Calculated properties

Crystal & Case & Functional & Remark & Result \\
\hline
gas-phase reaction BCl2(NHEt) → BHCl2 + HN=CHMe & - & ωB97M-V//PBE0-D3(BJ) & not checked against measurements & ΔH_298K for the reaction 223.5 kJ mol⁻¹; ΔG (298 K, 1 bar) 175 kJ mol⁻¹; ΔG (500 K, 1 bar) 140 kJ mol⁻¹; ΔG (700 K, 1 bar) 106 kJ mol⁻¹ \\
gas-phase reaction Si(CH3)3(N(C(CH3)(NCH(CH3)2))(CH(CH3)2)) → Si(CH3)3(N(C(CH3)(NH))(CH(CH3)2)) + CH3CHCH2 & - & rev-vdW-DF2//PBE0-D3(BJ) & not checked against measurements; a species has a lower, rearranged form & ΔH_298K of reaction 73.7 kJ mol⁻¹ \\
vapor-phase conversion of MoO2I2 and SiH2Cl2 into MoO2ClI and SiH2ClI by exchange of ligands & - & ωB97M-V//ωB97X-D3(BJ) & not checked against measurements & 298 K reaction enthalpy 16.9 kJ mol⁻¹; Gibbs free energy change for the reaction at 100 °C and 1 bar 11.4 kJ mol⁻¹; Gibbs free energy change for the reaction at 200 °C and 1 bar 9.8 kJ mol⁻¹; Gibbs free energy change for the reaction at 300 °C and 1 bar 8.2 kJ mol⁻¹; Gibbs free energy change for the reaction at 400 °C and 1 bar 6.5 kJ mol⁻¹ \\
the gas-phase protolysis Zn(C2H5)2 + HN(CH3)2 → Zn(N(CH3)2)(C2H5) + C2H6 & - & CCSD(T)//ωB97X-D3(BJ) & - & 298 K reaction enthalpy -44.2 kJ mol⁻¹ \\
gas-phase protolysis Co(acac)2 + N2H4 → Co(NH2NH)(acac) + Hacac & Hacac: acetylacetone (enol), acac: acetylacetonate & PBE0-D3(BJ)//ωB97X-D3(BJ) & the same calculation in ωB97M-V missed its lab check on transition metals' reaction enthalpies; a ground state's spin is unsure & 298 K reaction enthalpy 135.4 kJ mol⁻¹ \\
the gas-phase reaction SnMe3(OiPr) → SnHMe3 + Me2CO & - & CCSD(T)//PBE0-D3(BJ) & not checked against measurements & ΔH_298K for the reaction 85.7 kJ mol⁻¹ \\
the gas-phase ligand exchange Ni(CH2CHCH2)2 + Al(CH3)3 → Ni(CH2CHCH2)(CH3) + Al(CH2CHCH2)(CH3)2 & - & PW6B95-D3(BJ)//ωB97X-D3(BJ) & not checked against measurements & 298 K reaction enthalpy 136.0 kJ mol⁻¹ \\
gas-phase reaction Si(OCH3)3(CH2CH2CH3) + Si(O)(OSiH3)3 → Si(OCH3)3(CHCH2CH3) + Si(OH)(OSiH3)3 & second reactant: a molecular model of a non-bridging oxygen, which is an Si-O radical; surface modeled: silica & r2SCAN-D4//ωB97X-D3(BJ) & not checked against measurements & 298 K reaction enthalpy -105.5 kJ mol⁻¹ \\